Computed values

KAlSiO4 (I-4) by SOGGA11 (remark: without LO-TO splitting) → ω_max(Γ) 1021 cm⁻¹
Cs3Ag2Br (P4/mmm), in the Cs3Ag2I lattice by HSE (remark: without LO-TO splitting) → ω_max(Γ) 68 cm⁻¹
LiHfIrSn (F-43m) by GGA-PBEsol (remark: without LO-TO splitting) → ω_max(Γ) 386 cm⁻¹
BaIrNiCu (R3m) by HSE (remark: without LO-TO splitting) → ω_max(Γ) 237 cm⁻¹